Simulation summary

Within r2SCAN+rVV10, amorphous Si$_{25.1}$La$_{10}$Al$_{6.7}$O$_{23.8}$N$_{34.3}$ (remark: a learned potential made the glass) is found to have a harmonic heat capacity (100 K) of 0.175 J/(g K), a harmonic heat capacity (150 K) of 0.278 J/(g K), a harmonic heat capacity (200 K) of 0.367 J/(g K), a harmonic heat capacity (250 K) of 0.442 J/(g K), a harmonic heat capacity (300 K) of 0.503 J/(g K) and a harmonic heat capacity (400 K) of 0.592 J/(g K).
Within r2SCAN+rVV10, amorphous Sb-Te-Ge-Se (23 at.% Te, 20 at.% Ge and 19 at.% Se, balance Sb) (remark: a learned potential made the glass) is found to have a harmonic heat capacity (500 K) of 0.235 J/(g K) and a harmonic heat capacity (600 K) of 0.235 J/(g K).
Within r2SCAN+rVV10, amorphous Zr$_{23.9}$Si$_{11.8}$O$_{50.2}$N$_{14.1}$ (remark: a learned potential made the glass) is found to have a harmonic heat capacity (100 K) of 0.184 J/(g K), a harmonic heat capacity (150 K) of 0.291 J/(g K), a harmonic heat capacity (200 K) of 0.377 J/(g K), a harmonic heat capacity (250 K) of 0.443 J/(g K), a harmonic heat capacity (300 K) of 0.495 J/(g K) and a harmonic heat capacity (400 K) of 0.565 J/(g K).
amorphous Si$_{0.514}$N$_{0.486}$:H (30 at.% H, 2.530 g/cm3) was studied in r2SCAN+rVV10 (remark: a learned potential made the glass), where its harmonic heat capacity (500 K) equals 1.13 J/(g K) and its harmonic heat capacity (600 K) equals 1.23 J/(g K).
Within r2SCAN meta-GGA, amorphous W-Ni (33 at.% Ni, balance W) (remark: a learned potential made the glass; some cells are partly ordered) is found to have a harmonic heat capacity (500 K) of 0.172 J/(g K) and a harmonic heat capacity (600 K) of 0.173 J/(g K).
amorphous Si-B-Zr-O (cation ratio Si:B:Zr = 77:12:11) was studied in r2SCAN+rVV10 (remark: a learned potential made the glass), where its harmonic heat capacity (500 K) equals 0.895 J/(g K) and its harmonic heat capacity (600 K) equals 0.954 J/(g K).
amorphous Ge18Te52S30 was studied in r2SCAN+rVV10 (remark: a learned potential made the glass; the alloy has partly unmixed), where its harmonic heat capacity (500 K) equals 0.273 J/(g K) and its harmonic heat capacity (600 K) equals 0.275 J/(g K).
amorphous Zr-B-Ta (26 at.% B and 14 at.% Ta, balance Zr) was studied in r2SCAN meta-GGA (remark: a learned potential made the glass), where its harmonic heat capacity (500 K) equals 0.285 J/(g K) and its harmonic heat capacity (600 K) equals 0.289 J/(g K).
Within r2SCAN+rVV10, amorphous Ta-Ga-O (cation ratio Ta:Ga = 94:6) (remark: a learned potential made the glass) is found to have a harmonic heat capacity (100 K) of 0.131 J/(g K), a harmonic heat capacity (150 K) of 0.191 J/(g K), a harmonic heat capacity (200 K) of 0.237 J/(g K), a harmonic heat capacity (250 K) of 0.271 J/(g K), a harmonic heat capacity (300 K) of 0.297 J/(g K) and a harmonic heat capacity (400 K) of 0.333 J/(g K).
amorphous Hf60Zr28Si12 oxide was studied in r2SCAN+rVV10 (remark: a learned potential made the glass), where its harmonic heat capacity (100 K) equals 0.132 J/(g K), its harmonic heat capacity (150 K) equals 0.201 J/(g K), its harmonic heat capacity (200 K) equals 0.256 J/(g K), its harmonic heat capacity (250 K) equals 0.297 J/(g K), its harmonic heat capacity (300 K) equals 0.328 J/(g K) and its harmonic heat capacity (400 K) equals 0.368 J/(g K).
amorphous C:H (33.3 at.% H, 1.8 g/cm3) was studied in r2SCAN+rVV10 (remark: a learned potential made the glass), where its harmonic heat capacity (100 K) equals 0.215 J/(g K), its harmonic heat capacity (150 K) equals 0.385 J/(g K), its harmonic heat capacity (200 K) equals 0.567 J/(g K), its harmonic heat capacity (250 K) equals 0.754 J/(g K), its harmonic heat capacity (300 K) equals 0.942 J/(g K) and its harmonic heat capacity (400 K) equals 1.29 J/(g K).
Within r2SCAN+rVV10, amorphous SiC$_{1.381}$ (2.582 g/cm3) (remark: a learned potential made the glass) is found to have a harmonic heat capacity (100 K) of 0.168 J/(g K), a harmonic heat capacity (150 K) of 0.344 J/(g K), a harmonic heat capacity (200 K) of 0.512 J/(g K), a harmonic heat capacity (250 K) of 0.657 J/(g K), a harmonic heat capacity (300 K) of 0.775 J/(g K) and a harmonic heat capacity (400 K) of 0.945 J/(g K).
Within r2SCAN+rVV10, amorphous Sn54Hf26Si12W8 oxide (remark: a learned potential made the glass) is found to have a harmonic heat capacity (500 K) of 0.416 J/(g K) and a harmonic heat capacity (600 K) of 0.432 J/(g K).
amorphous Si$_{0.198}$C$_{0.744}$N$_{0.058}$:H (14 at.% H, 2.744 g/cm3) was studied in r2SCAN+rVV10 (remark: a learned potential made the glass; the glass is under strong stress), where its harmonic heat capacity (500 K) equals 1.18 J/(g K) and its harmonic heat capacity (600 K) equals 1.32 J/(g K).
Within r2SCAN meta-GGA, amorphous Ta62Si38 (remark: a learned potential made the glass) is found to have a harmonic heat capacity (100 K) of 0.114 J/(g K), a harmonic heat capacity (150 K) of 0.146 J/(g K), a harmonic heat capacity (200 K) of 0.165 J/(g K), a harmonic heat capacity (250 K) of 0.177 J/(g K), a harmonic heat capacity (300 K) of 0.184 J/(g K) and a harmonic heat capacity (400 K) of 0.191 J/(g K).
amorphous Si37Ge27Te36 was studied in r2SCAN+rVV10 (remark: a learned potential made the glass), where its harmonic heat capacity (100 K) equals 0.194 J/(g K), its harmonic heat capacity (150 K) equals 0.241 J/(g K), its harmonic heat capacity (200 K) equals 0.270 J/(g K), its harmonic heat capacity (250 K) equals 0.287 J/(g K), its harmonic heat capacity (300 K) equals 0.298 J/(g K) and its harmonic heat capacity (400 K) equals 0.310 J/(g K).